| Formula | Case | Method | Remark | net Bader charge of the reacting Al atom at the TS [e] | net Bader charge of the reacting S atom at the TS [e] | net Bader charge of the reacting Mo atom at the TS [e] | net Bader charge of the reacting Cl atom at the TS [e] |
|---|---|---|---|---|---|---|---|
| amorphous Al2O3 with 7.2 OH per nm² | reaction [C2H5S2]* + MoO2Cl2 → Cl* + [C2H5S2]MoO2Cl at a full inhibitor layer of 1,2-ethanedithiol (bound by ethanedithiol + OH* → C2H5S2* + H2O; 2.7 per nm²), 1.11 nm² cell | r2SCAN+rVV10 | an unconfirmed saddle; one patch of a glass that a learned potential made; the slab has a lower form | 2.56 | -0.56 | 2.41 | -0.69 |